{"compound": "MoMgCaBaO6", "space_group": "F-43m", "method": "PET-MAD-S 1.6 (machine-learned potential)", "remark": "doubtful: the cell and its end members may not have kept one structure", "ΔE_mix vs. Fm-3m Ba2MgMoO6 and Fm-3m Ca2MgMoO6 [meV atom⁻¹]": 19.49}